Simulation summary

crystal  space group  system  functional  remark  result
monoclinic Ga$_2$O$_3$  -  Cr incorporated on the Ga sublattice, on the Ga site with 6 O neighbours at a mean 2.00 Å, net spin 2 μB at charge +1 and 3 μB at charge 0  r²SCAN  such values missed their lab check  E$_{rel}$ (q = +1, from the q = 0 geometry) 0.76 eV; dimensionless Huang–Rhys coupling constant S for the defect relaxing in charge state +1 from its charge 0 geometry 13; effective phonon frequency ħΩ for charge state +1 in the +1/0 configuration coordinate diagram 52 meV; E$_{rel}$ (q = 0, from the q = +1 geometry) 0.85 eV; dimensionless Huang–Rhys coupling constant S for the defect relaxing in charge state 0 from its charge +1 geometry 14; effective phonon frequency ħΩ for charge state 0 in the +1/0 configuration coordinate diagram 53 meV
Si  -  B at an interstitial site, net spin 0 μB at charge +1 and 1 μB at charge 0  DD-r2SCAN  one charge is never the lowest (negative U); such values missed their lab check  E$_{rel}$ (q = +1, from the q = 0 geometry) 0.69 eV; dimensionless Huang–Rhys coupling constant S for the defect relaxing in charge state +1 from its charge 0 geometry 24; effective phonon frequency ħΩ for charge state +1 in the +1/0 configuration coordinate diagram 29 meV; effective phonon frequency ħΩ for charge state 0 in the +1/0 configuration coordinate diagram 22 meV; emission FWHM at 0 K for hole capture in charge state 0 0.16 eV
InGaZnO4  P2/m  W on In's site, with its cations ordered, on the In site with 6 O neighbours at a mean 2.19 Å, net spin 0 μB at charge +3 and 1 μB at charge +2  r²SCAN  from an extrapolated curve; such values missed their lab check  E$_{rel}$ (q = +2, from the q = +3 geometry) 0.92 eV; dimensionless Huang–Rhys coupling constant S for the defect relaxing in charge state +2 from its charge +3 geometry 45
α-quartz SiO2  P3221  As on Si's site next to interstitial H, net spin 0 μB at charge +2 and 1 μB at charge +1  r²SCAN  it has rearranged away from the named sites; one charge is never the lowest (negative U); the pair isn't bound at some charges; such values missed their lab check  E$_{rel}$ (q = +2, from the q = +1 geometry) 2.88 eV; E$_{rel}$ (q = +1, from the q = +2 geometry) 3.01 eV
baddeleyite-type HfO$_2$  -  Zr incorporated on the Hf sublattice, net spin 0 μB at charge 0 and 1 μB at charge -1  r²SCAN  one charge would lose its carrier to a band; such values missed their lab check  E$_{rel}$ (q = 0, from the q = -1 geometry) 0.59 eV; dimensionless Huang–Rhys coupling constant S for the defect relaxing in charge state 0 from its charge -1 geometry 11; effective phonon frequency ħΩ for charge state 0 in the 0/-1 configuration coordinate diagram 40 meV; effective phonon frequency ħΩ for charge state -1 in the 0/-1 configuration coordinate diagram 24 meV
beta-Si$_3$N$_4$  -  Ag incorporated on the Si sublattice, net spin 1 μB at charge -2 and 0 μB at charge -3  HSE06  such values missed their lab check  E$_{rel}$ (q = -2, from the q = -3 geometry) 0.68 eV; dimensionless Huang–Rhys coupling constant S for the defect relaxing in charge state -2 from its charge -3 geometry 15; effective phonon frequency ħΩ for charge state -2 in the -2/-3 configuration coordinate diagram 35 meV; E$_{rel}$ (q = -3, from the q = -2 geometry) 0.64 eV; dimensionless Huang–Rhys coupling constant S for the defect relaxing in charge state -3 from its charge -2 geometry 16; effective phonon frequency ħΩ for charge state -3 in the -2/-3 configuration coordinate diagram 31 meV
wurtzite GaN  P63mc  interstitial Ru, net spin 0 μB at charge +2 and 1 μB at charge +1  r²SCAN  one charge is never the lowest (negative U); from an extrapolated curve; such values missed their lab check  E$_{rel}$ (q = +1, from the q = +2 geometry) 0.79 eV; dimensionless Huang–Rhys coupling constant S for the defect relaxing in charge state +1 from its charge +2 geometry 25
C  Fd-3m, No. 227  substitutional Ni dopant, net spin 3 μB at charge -1 and 2 μB at charge -2  HISS  such values missed their lab check  E$_{rel}$ (q = -1, from the q = -2 geometry) 0.21 eV; dimensionless Huang–Rhys coupling constant S for the defect relaxing in charge state -1 from its charge -2 geometry 4.5; effective phonon frequency ħΩ for charge state -1 in the -1/-2 configuration coordinate diagram 46 meV; E$_{rel}$ (q = -2, from the q = -1 geometry) 0.19 eV; dimensionless Huang–Rhys coupling constant S for the defect relaxing in charge state -2 from its charge -1 geometry 4.2; effective phonon frequency ħΩ for charge state -2 in the -1/-2 configuration coordinate diagram 45 meV
Ge  -  substitutional Co dopant, net spin 1 μB at charge 0 and 2 μB at charge -1  HISS  may be a broken-symmetry spin state; depends on the cell's size; such values missed their lab check  E$_{rel}$ (q = 0, from the q = -1 geometry) 0.04 eV; dimensionless Huang–Rhys coupling constant S for the defect relaxing in charge state 0 from its charge -1 geometry 3.4; effective phonon frequency ħΩ for charge state 0 in the 0/-1 configuration coordinate diagram 12 meV; E$_{rel}$ (q = -1, from the q = 0 geometry) 0.05 eV; dimensionless Huang–Rhys coupling constant S for the defect relaxing in charge state -1 from its charge 0 geometry 3.6; effective phonon frequency ħΩ for charge state -1 in the 0/-1 configuration coordinate diagram 14 meV
α-Al$_2$O$_3$  -  Rh incorporated on the Al sublattice, net spin 1 μB at charge -1 and 2 μB at charge -2  DD-r2SCAN  such values missed their lab check  E$_{rel}$ (q = -1, from the q = -2 geometry) 1.69 eV; dimensionless Huang–Rhys coupling constant S for the defect relaxing in charge state -1 from its charge -2 geometry 27; effective phonon frequency ħΩ for charge state -1 in the -1/-2 configuration coordinate diagram 55 meV; E$_{rel}$ (q = -2, from the q = -1 geometry) 1.76 eV; dimensionless Huang–Rhys coupling constant S for the defect relaxing in charge state -2 from its charge -1 geometry 30; effective phonon frequency ħΩ for charge state -2 in the -1/-2 configuration coordinate diagram 51 meV
4H-SiC  P63mc  vacancy of C, on the quasi-cubic site of C, net spin 0 μB at charge +2 and 1 μB at charge +1  HISS  such values missed their lab check  E$_{rel}$ (q = +2, from the q = +1 geometry) 0.70 eV; dimensionless Huang–Rhys coupling constant S for the defect relaxing in charge state +2 from its charge +1 geometry 15; effective phonon frequency ħΩ for charge state +2 in the +2/+1 configuration coordinate diagram 43 meV; E$_{rel}$ (q = +1, from the q = +2 geometry) 0.57 eV; dimensionless Huang–Rhys coupling constant S for the defect relaxing in charge state +1 from its charge +2 geometry 13; effective phonon frequency ħΩ for charge state +1 in the +2/+1 configuration coordinate diagram 41 meV
sinoite (Si$_2$N$_2$O)  -  Zn incorporated on the Si sublattice, net spin 3 μB at charge +1 and 2 μB at charge 0, in a metastable form at charge 0  HSE06  the spin is unsure; such values missed their lab check  E$_{rel}$ (q = +1, from the q = 0 geometry) 0.77 eV; dimensionless Huang–Rhys coupling constant S for the defect relaxing in charge state +1 from its charge 0 geometry 11; effective phonon frequency ħΩ for charge state +1 in the +1/0 configuration coordinate diagram 57 meV; E$_{rel}$ (q = 0, from the q = +1 geometry) 0.80 eV; dimensionless Huang–Rhys coupling constant S for the defect relaxing in charge state 0 from its charge +1 geometry 11; effective phonon frequency ħΩ for charge state 0 in the +1/0 configuration coordinate diagram 64 meV